Calculated properties

## tetragonal ZnAuMn (I4mm)
r2SCAN meta-GGA results
magnetisation: 1.09 T
spin polarisation at Fermi level: 20 %

## LaAm5N6 (C2/m)
r2SCAN meta-GGA results
magnetisation: 1.81 T
spin polarisation at Fermi level: 100 %

## tetragonal AlCoFe4 (P4/mmm)
r2SCAN meta-GGA results
magnetisation: 1.97 T
spin polarisation at Fermi level: -47 %

## cubic CuFe4Ti (F-43m)
r2SCAN meta-GGA results
magnetisation: 1.32 T
spin polarisation at Fermi level: -72 %

## NbNi15Sb4 (P4/mmm)
r2SCAN meta-GGA results
magnetisation: 0.10 T
spin polarisation at Fermi level: 5 %

## orthorhombic Ce2RbO4 (Cmcm)
r²SCAN+U results
magnetisation: 0.095 T
spin polarisation at Fermi level: 100 %

## tetragonal Mn5NbTi4 (P4/mmm)
r2SCAN meta-GGA results
magnetisation: 0.32 T
spin polarisation at Fermi level: -65 %

## LaNi5As2 (Immm)
r2SCAN meta-GGA results
magnetisation: 0.16 T
spin polarisation at Fermi level: -27 %

## orthorhombic Ag3PdLa4 (Pmm2)
r2SCAN meta-GGA results
magnetisation: 0.032 T
spin polarisation at Fermi level: 5 %

## AgCoScF6 (P-31c)
r²SCAN+U results
magnetisation: 0.27 T

## monoclinic Co3Fe5 (C2/m)
r2SCAN meta-GGA results
magnetisation: 2.47 T
spin polarisation at Fermi level: -27 %

## monoclinic V3NbMn2O12 (C2/m)
r²SCAN+U results
magnetisation: 0.55 T